Calculated properties

With RPBE//r2SCAN+rVV10, we obtain for the etch step (*N)2(*NH)SiF + ClF3(g) → (*N)2SiF2 + *NH(ClF2) (ClF3 breaking the Si-N back bond (to *NH)) on β-Si₃N₄(0001) terminated with 6.0 NH₂/nm² and 6.0 NH/nm² (1.50 nm² surface cell) (remark: not checked against measurements; other bonds change too) a lowest reaction energy found among the sites, separated reactants to product of 3.37 eV.
With optB88-vdW//r2SCAN+rVV10, we obtain for the reaction O-H* + Hf(OiPr)4 → O-Hf(OiPr)3* + iPrOH (Hf(OiPr)4 = tetraisopropoxohafnium) at a full inhibitor layer of acetic acid (bound by AcOH + OH* → C2H3O2* + H2O; 3.4 per nm²) on amorphous SiO2 with 4.1 OH per nm² (1.45 nm² cell) (remark: not checked against measurements; one patch of a glass that a learned potential made; the slab has a lower form) a ΔE_rxn (separated reactants → adsorbed products) of -1.41 eV.
With RPBE//rev-vdW-DF2, we obtain for the reaction Rh(C2H4)2(acac)* + H* → Rh(C2H4)2* + Hacac* on Rh(111) (Hacac: acetylacetone (enol), acac: acetylacetonate) (remark: this method puts whole depositions too far uphill) a reaction energy with each species adsorbed separately of -0.11 eV.
With optB88-vdW//rev-vdW-DF2, we obtain for the reaction MoCp(CO)2* → Mo(CO)2* + (Cp)* on Mo(111) (remark: this method puts whole depositions too far uphill) a reaction energy with each species adsorbed separately of -0.10 eV.
With r2SCAN+rVV10//rev-vdW-DF2, we obtain for the elementary step MoCl₃* + * → MoCl₂* + Cl* on tetragonal MoSi₂(112) with Si termination (remark: this method puts whole depositions too far uphill) a reaction energy with each species adsorbed separately of -0.57 eV.
Calculations on the reaction MoOCl4 → MoOCl3* + Cl* on OH-terminated a-MoO₃ (4.1 OH/nm²) as a model for molybdenum native oxide (1.46 nm² supercell) with HSE06-D3(BJ)//r2SCAN+rVV10 (remark: not checked against measurements; one patch of a glass that a learned potential made) yield a ΔE_rxn (separated reactants → adsorbed products) of -0.93 eV.
With r2SCAN+rVV10//rev-vdW-DF2, we obtain for scission of surface-bound CCC into surface-bound C2 and a carbon adatom on Ru(0001) (remark: not checked against measurements) a reaction energy with each species adsorbed separately of -0.40 eV.
With optB88-vdW//rev-vdW-DF2, we obtain for the reaction dmap* → CH3N(CH3)CHCH(CH3)O* + H* on Ni/Si-terminated NiSi(111) (dmap: 1-dimethylamino-2-propoxide) (remark: not checked against measurements) a reaction energy with each species adsorbed separately of -0.30 eV.
With r2SCAN+rVV10//rev-vdW-DF2, we obtain for the elementary step SiHN(CH₃)₂* + * → SiN(CH₃)₂* + H* on tetragonal WSi₂(112) with Si termination (remark: not checked against measurements; the surface itself rearranges) a reaction energy with each species adsorbed separately of 0.07 eV.
Calculations on the etch step *TiF2 + HF(g) → *TiF2-F + H (on 1 O) (HF splitting its H-F bond; once the site has reacted with 2 HF) on bare tetragonal SrTiO3(001), TiO2-ended (1.21 nm² cell) with RPBE//r2SCAN+rVV10 (remark: not checked against measurements; other bonds change too; the product isn't quite the equation's; the reference surface relaxed to a lower form) yield a reaction energy from the separated reactants to the product of -1.38 eV.
With rev-vdW-DF2, we obtain for the conversion of adsorbed NH₃ and adsorbed oxygen into adsorbed NH₂ and adsorbed OH on Co/Si-terminated CoSi(100) (remark: not checked against measurements) a reaction energy with each species adsorbed separately of -0.12 eV.
Calculations on the reaction Ti(HN(CH3)2)(N(CH3)2)2Cp(NH)* → Ti(N(CH3)2)2Cp(NH)* + HN(CH3)2* on N/Ti-terminated TiN(100) with rev-vdW-DF2 (remark: this method puts whole depositions too far uphill) yield a reaction energy with each species adsorbed separately of -0.56 eV.